When GeMe4 adsorbed on α-cristobalite SiO2(101) with 4.9 single silanols per nm² (not dissociated, surface concentration 0.61E14 cm-2) is calculated with rev-vdW-DF2//r2SCAN+rVV10 (remark: the same calculation in r2SCAN+rVV10 missed its lab check), the adsorption energy E<sub>ads</sub> (negative = exothermic) is -0.38 eV. When vacancy-compensated Hf-doped Al<sub>0.67</sub>Sc<sub>0.33</sub>N in the layered hexagonal phase, kept flat, with 12.5% Hf and 4.17% vacancies per cation site (zero stress, one Al<sub>24</sub>Sc<sub>16</sub>Hf<sub>6</sub>N<sub>48</sub> special quasirandom structure (SQS)) is calculated with HSE06 on r2SCAN+rVV10 geometries (remark: not checked against measurements), the ΔE vs. wurtzite (B4) is 37.8 meV per formula unit. We ran optB88-vdW//rev-vdW-DF2 on the reaction Ru(EtCp)(dmpd)* → Ru(cyclo[C(CHCH3)CHCHCHCH])(dmpd)* + H* on Ru(0001) precovered with 5.0 H per nm² (1.59 nm² cell, dmpd: 2,4-dimethylpentadienyl) (remark: the same calculation in rev-vdW-DF2 missed its lab check on clean surfaces' barriers; the search may have missed a lower arrangement of the layer) and found that its activation energy (E<sub>a</sub>) relative to the adsorbed reactant state is 0.44 eV and its ΔE<sub>TS</sub> relative to the clean surface (gas-phase reference for both) is 0.05 eV. When gaseous ZnMe(SiCl3)⁺ (doublet, cation of: methyl(trichlorosilyl)zinc) is calculated with ωB97X-D3(BJ), the net atomic charge of zinc in the Hirshfeld scheme is 0.54 e, the methyl ligand Hirshfeld charge q(Me) is 0.06 e, the Hirshfeld charge on the trichlorosilyl ligand is 0.40 e, the Hirshfeld spin population on the Zn atom is 0.14, the net Hirshfeld spin population (α − β) on Me is 0.31 and the Hirshfeld spin population on the trichlorosilyl ligand is 0.55. We ran DFT-PBEsol on an atomic H adsorbate on the (110)-oriented surface of Mo [Im-3m] ((5 4 -1) vicinal without reconstruction, 11.5 Å wide terraces separated by steps running along [1-11], step-bound H with bonds to 2 edge Mo and 1 terrace Mo, H–H spacing 8.1 Å along the step) (remark: not checked against measurements) and found that its relative energy ΔE with respect to the most favorable terrace site is 0.05 eV. We ran ωB97M-V/C-PCM//B3LYP-D4 on the aqueous-phase peracetic acid oxidation of the Ge-Si bond in a Ge(SiH<sub>3</sub>)<sub>2</sub>(OH)-SiH<sub>3</sub> cluster representing SiGe (3 more waters included explicitly, 1 mol dm⁻³ etchant, oxidation proceeds stepwise) (remark: this method missed its lab check; the vibrations don't confirm a saddle) and found that its first transition-state free energy referenced to the reactants at infinite separation (silicon–oxygen bond formation, 25 °C) is 79.9 kJ/mol. When an antiparallel bilayer of PtS2 in AbC AcB stacking (at -4% biaxial strain, sites lettered from the bottom, anions in capitals) is calculated with rev-vdW-DF2 (remark: not checked against measurements), the valence band edge E<sub>v</sub> relative to the vacuum above the top surface is -6.010 eV and the CB edge position vs. top vacuum level is -4.891 eV. When a single Ir adatom on W(100) is calculated with transition-state theory on r2SCAN+rVV10 (remark: this method missed its lab check on barriers; the slab's magnetism may be an artefact), the Γ<sub>hop</sub> per path in the second easiest direction at 25 °C is 1.3e-13 s⁻¹, the Γ<sub>hop</sub> per path in the second easiest direction at 100 °C is 1.5e-08 s⁻¹, the Γ<sub>hop</sub> per path in the second easiest direction at 250 °C is 0.0087 s⁻¹ and the Γ<sub>hop</sub> per path in the second easiest direction at 400 °C is 14 s⁻¹.